Computed values

When the reaction Al(CH3CH(CH2)CH3)3* → Al(CH3CH(CH2)CH3)2* + CH3CH(CH2)CH3* on Al/Ni-terminated NiAl(110) precovered with 1.8 CH2CHCH2 per nm² (1.64 nm² cell) is calculated with rev-vdW-DF2 (remark: the barrier may be too high, as the path starts above the reactants' lowest state; the saddle has no imaginary mode on a rigid slab; the layer rearranges into a higher form than its reference, and a lower one may exist), the stretched Al-C bond length in the TS geometry (bond breaking) is 2.96 angstrom, the net charge on the adsorbate at the saddle point (Bader partitioning) is 0.15 e and the ZPE(TS) − ZPE(reactant state) is 0.01 eV. We ran rev-vdW-DF2 on the elementary step Al(C2H5)(CH3)* → Al(C2H5)* + CH3* on the Al-terminated D0₂₃-ZrAl3(110) slab and found that its stretched Al-C bond length in the TS geometry (bond breaking) is 2.53 angstrom, its rigid-slab imaginary frequency at the first-order saddle point, given as a positive number is 48 cm-1, its net charge on the adsorbate at the saddle point (Bader partitioning) is -0.66 e and its ZPE(TS) − ZPE(reactant state) is 0.00 eV. When Al(CH3CH(CH2)CH3)F* → AlF* + CH3CH(CH2)CH3* on the Al-terminated Ni2Al3(10-11) surface is calculated with rev-vdW-DF2, the stretched Al-C bond length in the TS geometry (bond breaking) is 2.62 angstrom, the rigid-slab imaginary frequency at the first-order saddle point, given as a positive number is 71 cm-1, the net charge on the adsorbate at the saddle point (Bader partitioning) is -1.05 e and the ZPE(TS) − ZPE(reactant state) is -0.03 eV. When the reaction Al(dmap)(CH3)* → Al(dmap)* + CH3* on Al/Cu-terminated η2-CuAl(001) (axes b < c < a) (dmap: 1-dimethylamino-2-propoxide) is calculated with rev-vdW-DF2 (remark: the barrier may be too low, as DFT didn't follow the whole path), the stretched Al-C bond length in the TS geometry (bond breaking) is 2.82 angstrom, the rigid-slab imaginary frequency at the first-order saddle point, given as a positive number is 45 cm-1, the net charge on the adsorbate at the saddle point (Bader partitioning) is -0.27 e and the ZPE(TS) − ZPE(reactant state) is -0.04 eV. When the reaction Al(EtCp)(CH3)* → Al(CH3)* + (EtCp)* on Al/Ru-terminated RuAl(110) is calculated with rev-vdW-DF2, the stretched Al-C bond length in the TS geometry (bond breaking) is 2.67 angstrom, the rigid-slab imaginary frequency at the first-order saddle point, given as a positive number is 101 cm-1, the net charge on the adsorbate at the saddle point (Bader partitioning) is 0.18 e and the ZPE(TS) − ZPE(reactant state) is -0.01 eV. We ran rev-vdW-DF2 on the decomposition of AlH(CH3)2* to AlH(CH3)* + CH3* on the (110) face of IrAl terminated by both aluminum and iridium and carrying 3.9 Al adatoms per square nanometer (supercell area of 1.02 nm²) (remark: the saddle is mainly another motion than the bond's breaking) and found that its stretched Al-C bond length in the TS geometry (bond breaking) is 2.07 angstrom, its rigid-slab imaginary frequency at the first-order saddle point, given as a positive number is 123 cm-1 and its ZPE(TS) − ZPE(reactant state) is -0.03 eV. When the reaction Al(CH3CH(CH2)CH3)2* → Al(CH3CH(CH2)CH3)* + CH3CH(CH2)CH3* on Al/Cu-terminated θ-CuAl2(101) is calculated with rev-vdW-DF2, the stretched Al-C bond length in the TS geometry (bond breaking) is 2.67 angstrom, the rigid-slab imaginary frequency at the first-order saddle point, given as a positive number is 55 cm-1, the net charge on the adsorbate at the saddle point (Bader partitioning) is 0.13 e and the ZPE(TS) − ZPE(reactant state) is -0.02 eV.